With r²SCAN+rVV10, we obtain for an N atom (in C2H6N; bonded to 2 C, and to Si of the surface) of reacted Zr(NMe2)4 (split into C6H18FN3Zr (with F from the slab, on O and Si) and C2H6N (on Si)) on low-cristobalite SiO₂(101) with surface fluorine at an areal density of 4.9 nm⁻² (coverage = 0.61/nm2) (remark: other products may be lower) a bond length N-C of 1.46 Å, a bond length N-Si (to the surface) of 1.71 Å and a height above the adsorbate-free surface's top heavy atom of -0.1 Å.